HISS run on fluorite-type platinum dialuminide (Fm-3m), Pt-site vanadium, 1 in 8 finished: electronic density of states near the Fermi level (within about 0.4 eV) = 0.316 states/eV per atom, spin polarization near E_F = 1.51 %, net magnetic moment of the simulation cell (spin only) = 4.624 μ_B, highest spin magnetic moment among all atomic sites = 3.304 μ_B
HSE06 hybrid DFT run on Pd5Cu2Sb (Fmmm), Pb substituting for Sb, 1 in 4 finished: electronic density of states near the Fermi level (within about 0.4 eV) = 0.293 states/eV per atom
r2SCAN meta-GGA run on ZrNb5N6 (R32) finished: electronic density of states near the Fermi level (within about 0.4 eV) = 0.283 states/eV per atom
r2SCAN meta-GGA run on TaNb2N3 (Imm2) finished: electronic density of states near the Fermi level (within about 0.4 eV) = 0.097 states/eV per atom
HSE12s run on VW4Si3 (I4/mcm) finished: electronic density of states near the Fermi level (within about 0.4 eV) = 0.407 states/eV per atom
WC run on Ta3Zr3GaBi2 (P-62m) (remark: doubtful: the cell's symmetry or starting geometry may have kept it from a lower structure) finished: electronic density of states near the Fermi level (within about 0.4 eV) = 0.934 states/eV per atom
r2SCAN meta-GGA run on Ta4Pt4SiGe3 (Pm) finished: electronic density of states near the Fermi level (within about 0.4 eV) = 0.457 states/eV per atom, mixing energy relative to TaPtSi and TaPtGe in the Pnma structure = -5.221 meV per atom
MS2 run on HfSnS2Te2 (Imma), neutral Sn-on-Hf antisite, 24-atom cell finished: electronic density of states near the Fermi level (within about 0.4 eV) = 0.283 states/eV per atom
r2SCAN meta-GGA run on Ti5Si3 (P63/mcm), Sn substituting for Si, 1 in 12 finished: electronic density of states near the Fermi level (within about 0.4 eV) = 0.659 states/eV per atom
r2SCAN meta-GGA run on Sc5RhAg4 (P4/mmm), Sc-site Hf (next to 8 Ag), 1 in 20 finished: electronic density of states near the Fermi level (within about 0.4 eV) = 0.784 states/eV per atom
r2SCAN+D3(BJ) run on YSi3 (I4/mmm), Cd substituting for Y (site 2 of 2), 1 in 8 (remark: doubtful) finished: electronic density of states near the Fermi level (within about 0.4 eV) = 0.343 states/eV per atom
mBEEF run on U2Sb2BiAs (P-4m2) (remark: doubtful: the cells may be in different spin or electronic states, so their differences needn't come from the stated change) finished: electronic density of states near the Fermi level (within about 0.4 eV) = 1.341 states/eV per atom, spin polarization near E_F = 67.13 %, highest spin magnetic moment among all atomic sites = 1.986 μ_B
r2SCAN meta-GGA run on Rh2ZnGe (P4/mmm) finished: electronic density of states near the Fermi level (within about 0.4 eV) = 0.391 states/eV per atom
optPBE-vdW run on MgLa2Pt3Zn4 (C222), Zn-site Al (site 1 of 3), 1 in 12 finished: electronic density of states near the Fermi level (within about 0.4 eV) = 0.557 states/eV per atom
r2SCAN+rVV10 run on L12 MnPt3 (Pm-3m) finished: electronic density of states near the Fermi level (within about 0.4 eV) = 0.683 states/eV per atom, highest spin magnetic moment among all atomic sites = 4.025 μ_B; vs expt.: ordered moment 3.64 μB (Cu3Au type, for Mn, ordered state)
GGA-PBEsol run on Hf4Mo3 (C2/m) finished: electronic density of states near the Fermi level (within about 0.4 eV) = 1.246 states/eV per atom
GGA-PBEsol run on D019 Fe3Ge (P63/mmc), Fe-site Ni, 16.7% Ni finished: electronic density of states near the Fermi level (within about 0.4 eV) = 0.853 states/eV per atom, spin polarization near E_F = -30.99 %, net magnetic moment of the simulation cell (spin only) = 10.6 μ_B, highest spin magnetic moment among all atomic sites = 2.186 μ_B
HSE06 hybrid DFT run on CoNi6Ge (P-6m2), middle pair (remark: doubtful: the run may have ended in a false, metastable or unconverged electronic or spin state) finished: electronic density of states near the Fermi level (within about 0.4 eV) = 0.371 states/eV per atom, spin polarization near E_F = -42.43 %, net magnetic moment of the simulation cell (spin only) = 12 μ_B
r2SCAN+SOC run on BaIn4Ga3 (P4/mmm), Ba-site Sr, 1 in 4 finished: electronic density of states near the Fermi level (within about 0.4 eV) = 0.309 states/eV per atom
r2SCAN meta-GGA run on Zr3MoV2Si3 (Amm2) finished: electronic density of states near the Fermi level (within about 0.4 eV) = 0.669 states/eV per atom, spin polarization near E_F = 18.66 %, highest spin magnetic moment among all atomic sites = 1.707 μ_B
r2SCAN+D4 run on BaZn5 (Cmcm), Zn-site Ga (site 2 of 3), 1 in 20 finished: electronic density of states near the Fermi level (within about 0.4 eV) = 0.334 states/eV per atom
OFR2 run on ScPd9Ag2 (P4/mmm), neutral Ag-on-Pd antisite (site 1 of 4), 24-atom cell finished: electronic density of states near the Fermi level (within about 0.4 eV) = 0.783 states/eV per atom
GGA-PBEsol run on CrAu5 (Cmmm), Fe substituting for Cr, 1 in 4 (remark: doubtful: it relaxed to a cell whose proportions differ from the given one's by over 8%) finished: electronic density of states near the Fermi level (within about 0.4 eV) = 0.505 states/eV per atom, spin polarization near E_F = 25.64 %, net magnetic moment of the simulation cell (spin only) = 1.172 μ_B, highest spin magnetic moment among all atomic sites = 3.647 μ_B
HSE06 hybrid DFT run on AgCu4AuSn2 (Amm2), Ag-site Mg, 1 in 4 finished: electronic density of states near the Fermi level (within about 0.4 eV) = 0.205 states/eV per atom